Calculations on the reaction Ti(N(CH3)2)2(Cp)* → Ti(N(CH3)2)2* + (Cp)* on Al-terminated γ-TiAl(110) with rev-vdW-DF2 (remark: the saddle has no imaginary mode on a rigid slab; DFT didn't follow the whole path) yield a Ti-C distance in the transition state (breaking bond) of 4.20 Å, a net Bader charge on the adsorbate in the transition state of -1.28 e and a zero-point correction to the forward barrier of -0.13 eV. Calculations on the reaction Ti(N(CH3)2)2(CH3)Cl* + H* → Ti(N(CH3)2)2Cl* + CH4* on Al-terminated Al3Ti(110) with rev-vdW-DF2 yield a Ti-C distance in the transition state (breaking bond) of 2.29 Å, a C-H distance in the transition state (forming bond) of 1.50 Å, a magnitude of the transition state's imaginary frequency (rigid slab) of 1001 cm-1, a net Bader charge on the adsorbate in the transition state of -1.52 e and a zero-point correction to the forward barrier of -0.02 eV.